cubic Si in Fd3̄m, under [210] uniaxial tensile stress by RPBE => true tensile stress σ at ε = 1% 1.42 GPa, true tensile stress σ at ε = 2.5% 3.50 GPa, true tensile stress σ at ε = 5% 6.80 GPa, true tensile stress σ at ε = 7.5% 9.89 GPa, true tensile stress σ at ε = 10% 12.6 GPa, true tensile stress σ at ε = 12.5% 15.0 GPa
Al1 N1 in P6₃mc, ordered alloy formed by replacing 1 out of every 4 Al atoms with Y, wurtzite-type, uncharged Al₃YN₄ cell in space group P3m1 with full (0001) monolayers of Y, [0001] tensile loading with all other stresses relaxed to zero by RPBE => true tensile stress σ at ε = 1% 2.42 GPa, true tensile stress σ at ε = 2.5% 6.18 GPa, true tensile stress σ at ε = 5% 12.5 GPa, true tensile stress σ at ε = 7.5% 18.2 GPa, true tensile stress σ at ε = 10% 22.9 GPa, true tensile stress σ at ε = 12.5% 25.8 GPa